Computed values

crystal & system & method & remark & result \\
\hline
CCCC adsorbed on the Ru(0001) surface & - & rev-vdW-DF2 & - & net QTAIM charge on the adsorbate -1.23 e; work function change upon adsorption at one adsorbate per 1.02 nm² -0.02 eV; highest harmonic vibrational frequency of the adsorbate 1611 cm-1 \\
gas-phase dissociative ionization e⁻ + Ir(Me-amd) → Ir + Me-amd⁺ (rearranged) + 2 e⁻ & Me-amd: N,N'-dimethylacetamidinato & ωB97M-V//ωB97X-D3(BJ) & not checked against measurements; includes a large, rough spin-orbit shift & thermodynamic energy threshold E$_{thr}$ at 0 K 11.10 eV \\
gaseous RuF(CO) & name: carbonylfluororuthenium & ωB97M-V//ωB97X-D3(BJ) & a ground state's spin is unsure; not a one-electron transition, so may not be a spectrum's first strong band & cation energy change on optimisation from the neutral molecule's geometry -0.97 eV \\
adsorbate-free Ge(100)-p(2×2), buckled dimers & etch step NF3(g) → F (on 1 Ge) + NF2 (on 1 Ge) (NF3 breaking its N-F bond), 1.28 nm² cell & transition-state theory on r2SCAN+rVV10 & not checked against measurements & common logarithm of the reaction frequency per free site in s⁻¹ at 25 °C, gas supplied at 1 Torr 3.9; common logarithm of the reaction frequency per free site in s⁻¹ at 250 °C, gas supplied at 1 Torr 3.4; common logarithm of the reaction frequency per free site in s⁻¹ at 600 °C, gas supplied at 1 Torr 3.4; base-10 logarithm of the forward rate constant in s⁻¹ at 25 °C, with the adsorbed state as the initial state 10.6; base-10 logarithm of the forward rate constant in s⁻¹ at 250 °C, with the adsorbed state as the initial state 11.6; base-10 logarithm of the forward rate constant in s⁻¹ at 600 °C, with the adsorbed state as the initial state 12.1 \\
gas-phase reaction Si(CH3)3(OCH3) + SiF(OH)(OSiH3)2 → Si(CH3)3(OSiF(OSiH3)2) + CH3OH & second reactant: a molecular model of a silanol beside a fluoride; surface modeled: silica & r2SCAN-D4//ωB97X-D3(BJ) & not checked against measurements & enthalpy of the singlet transition state relative to the separated reactants at 298 K 84.4 kJ mol⁻¹ \\
2H-AlN & Cl at the N position, charge +2, no free-carrier scattering, 1e20 defects/cm³, averaged over directions & PBEsol (partly with r2SCAN force constants) + T-matrix and Boltzmann transport & the same calculation in r2SCAN missed its lab check on dopants that give free carriers; the defect's scattering is probably a little low & lattice contribution to thermal conductivity at 300 K including boundary scattering with L$_{b}$ = 20 nm 25.6 W/m·K; lattice contribution to thermal conductivity at 300 K including boundary scattering with L$_{b}$ = 100 nm 50.2 W/m·K; lattice contribution to thermal conductivity at 300 K including boundary scattering with L$_{b}$ = 1000 nm 88.4 W/m·K \\
reaction of Cl$_{2}$ with GeH$_{2}$(GeH$_{3}$)$_{2}$ in water to give GeH$_{2}$Cl(GeH$_{3}$) and GeH$_{3}$Cl & undissociated molecules at 1 mol/L in pure water, no explicit solvent & PBE0-D3(BJ)/SMD//B3LYP-D4 & checked against only a few measurements & Gibbs free energy of reaction at 25 °C -294.6 kJ mol⁻¹ \\
amorphous indium gallium oxide with an atomic In:Ga ratio of 3:1 & O atom (bonded to 3 In; 3.82 Å from the defect) at interstitial H (charge -1; as a hydroxyl; nearest metals In at 2.6 Å, Ga at 2.6 Å, In at 2.8 Å, In at 2.8 Å and In at 3.1 Å) & r²SCAN & such values missed their lab check; a learned potential made the glass; it may ionize in a larger cell; metals trap two of the electrons, and in HSE06 such forms are almost never as stable as charge +1; includes a lasting rearrangement of the glass & ¹⁷O C_Q 2.59 MHz; EFG tensor asymmetry 0.23 \\
hexafluorobutadiene adsorbed on TiN(111), with a full layer of O in the places of the next N & coverage 1.08 per nm², intact & vdW-DF2 & not checked against measurements; an idealized termination & E$_{ads}$ (negative for stable adsorption) -0.44 eV \\
(0001) facet of LaF$_{3}$ & ligand transfer F* + Si(CH3)4 → CH3* + SiF(CH3)3, which hands CH3 to a top La atom (originally bonded to 9 F), 1.33 nm² cell & r2SCAN+rVV10 & this method missed its lab check on barriers & ΔE‡ relative to the adsorbed state 2.11 eV; transition-state energy relative to the separated reactants 1.58 eV \\
gaseous [AlH2(vinyl)]2 & - & PBE0-D3(BJ) & - & magnitude of the dipole moment 0.02 D; HOMO eigenvalue -7.94 eV; calculated HOMO-LUMO energy gap 6.76 eV; zero-point vibrational energy (ZPVE) 300.7 kJ mol⁻¹; standard entropy S° at 298 K 399 J/(mol K); harmonic frequency of the mode with the highest IR intensity 1465 cm-1 \\
wurtzite-structure ZnO with 50% of its cation sites occupied by Be & stress-free, one quasi-random Zn24Be24O48 cell, single domain & r2SCAN+rVV10 & this method missed its lab check; functionals disagree widely & piezoelectric strain constant d$_{33}$ 4.7 pm/V; d33,f piezo coefficient of a clamped thin film (c-axis direction) 2.50 pm/V \\